Calculated properties

At the r2SCAN meta-GGA level, Pt2RuNi8 [#2] shows a magnetic moment at the Ru site of 1.42 μ_B and a magnetic moment at the Pt site of 0.40 μ_B. At the r2SCAN+U level, UGaTlBr6 [#163] shows a magnetic moment at the U site of 1.97 μ_B. At the r2SCAN+U level, Cs2Cu3FeF12 [C2/m] shows a magnetic moment at the Fe site of 4.02 μ_B. According to r2SCAN meta-GGA, KTcF6 [Fm-3m] has a magnetic moment at the Tc site of 1.10 μ_B and a magnetic moment at the F site of 0.05 μ_B. According to r2SCAN meta-GGA, FeMnCaP2 [#119] has a magnetic moment at the Mn site of 3.17 μ_B, a magnetic moment at the Fe site of -2.31 μ_B and a magnetic moment at the P site of -0.05 μ_B. At the r2SCAN meta-GGA level, TiMn2S4 [#74] shows a magnetic moment at the Ti site of 0.10 μ_B. According to r2SCAN meta-GGA, Mn2PuGdAs2O2 [#99] has a magnetic moment at the Gd site of 6.83 μ_B and a magnetic moment at the Pu site of -4.35 μ_B. At the r2SCAN meta-GGA level, Fe4Ni15Zn [P4/mmm] shows a magnetic moment at the Zn site of -0.05 μ_B. According to r2SCAN meta-GGA, FePd6Cu5 [Cmmm] has a magnetic moment at the Fe site of 3.55 μ_B. At the r2SCAN meta-GGA level, Fe3Ge [#59] shows a magnetic moment at the Ge site of -0.09 μ_B. According to r2SCAN meta-GGA, Au2Ni3Sr [#191] has a magnetic moment at the Ni site of 0.58 μ_B and a magnetic moment at the Au site of 0.03 μ_B. According to r2SCAN meta-GGA, PuTh2Sr3N6 [#12] has a magnetic moment at the Pu site of 3.73 μ_B. According to r2SCAN+U, CuMnP2O8 [#11] has a magnetic moment at the Cu site of 0.14 μ_B and a magnetic moment at the Mn site of 3.27 μ_B. According to r2SCAN meta-GGA, AmSeS [#14] has a magnetic moment at the Am site of 6.05 μ_B, a magnetic moment at the Se site of -0.08 μ_B and a magnetic moment at the S site of -0.16 μ_B. At the r2SCAN meta-GGA level, FeCoGe4 [Cmmm] shows a magnetic moment at the Fe site of 0.82 μ_B and a magnetic moment at the Co site of 0.55 μ_B. According to r2SCAN meta-GGA, AlFeMnV [#216] has a magnetic moment at the V site of -1.62 μ_B, a magnetic moment at the Mn site of 3.34 μ_B and a magnetic moment at the Fe site of 2.69 μ_B. At the r2SCAN+U level, InNiO3 [#161] shows a magnetic moment at the Ni site of 1.21 μ_B and a magnetic moment at the O site of -0.09 μ_B. According to r2SCAN meta-GGA, SrCa2RhIn [P4/mmm] has a magnetic moment at the Sr site of 0.14 μ_B and a magnetic moment at the Rh site of 0.13 μ_B. According to r2SCAN meta-GGA, Hf3V3N [Fd-3m] has a magnetic moment at the Hf site of -0.03 μ_B. According to r2SCAN meta-GGA, RhNi12Co3 [#123] has a magnetic moment at the Rh site of 0.77 μ_B. According to r2SCAN+U, NpYb2O6 [#136] has a magnetic moment at the Yb site of 0.93 μ_B and a magnetic moment at the Np site of -1.07 μ_B. According to r2SCAN meta-GGA, BaAuAl2 [R-3m] has a magnetic moment at the Ba site of 0.14 μ_B, a magnetic moment at the Au site of 0.05 μ_B and a magnetic moment at the Al site of 0.07 μ_B. According to r2SCAN+U, MnVP2O10H2 [#2] has a magnetic moment at the Mn site of 2.63 μ_B and a magnetic moment at the V site of 0.81 μ_B. At the r2SCAN meta-GGA level, NiPt3 [Pnma] shows a magnetic moment at the Ni site of 1.15 μ_B.